Simulation summary

With r2SCAN+rVV10, we obtain for Cs2LaSb4O12Cl [R-3] a net magnetization of 0.0 μB/atom.
With DFT-r2SCAN, we obtain for Ag2Mg29GeO32 [Cmmm] a net magnetization of 0.0 μB/atom.
Calculations on NaRu4Ga2Al3 [P4/mmm] with r2SCAN+rVV10 yield a net magnetization of 0.0 μB/atom.
With rev-vdW-DF2, we obtain for WTeSe [P31c] a net magnetization of 0.0 μB/atom.
With DFT-r2SCAN, we obtain for Nd28C2O41 [P-1] (remark: 4f moments left out) a net magnetization of 0.0 μB/atom.
With DFT-r2SCAN, we obtain for LaPtCu4 [F-43m] a net magnetization of 0.0 μB/atom.
Calculations on Hg3WO5 [P3m1] with DFT-r2SCAN yield a net magnetization of 0.0 μB/atom.
With DFT-r2SCAN, we obtain for Ca3Pd15Ag2 [Cmmm] a net magnetization of 0.0 μB/atom.
With r2SCAN+rVV10, we obtain for Ba2BiGaO6 [Fm-3m] a net magnetization of 0.0 μB/atom.
With r2SCAN+U, we obtain for Mn2TiO6 [P42/mnm] a net magnetization of 0.0 μB/atom.
With DFT-r2SCAN, we obtain for rock-salt aluminum nitride a net magnetization of 0.0 μB/atom.
Calculations on CdZn4Be3Se8 [P1] with DFT-r2SCAN yield a net magnetization of 0.0 μB/atom.
With DFT-r2SCAN, we obtain for NaTa11B4Bi2 [Pmm2] a net magnetization of 0.0 μB/atom.
With DFT-r2SCAN, we obtain for YCu2Al5 [Immm] a net magnetization of 0.0 μB/atom.
With HSE06+D3, we obtain for Pb3Ti2O7 [Cmc21] a net magnetization of 0.0 μB/atom.
With DFT-r2SCAN, we obtain for CsTa14Nb4W16S4 [P4/mmm] (remark: the magnetic order is undecided) a net magnetization of 0.0 μB/atom.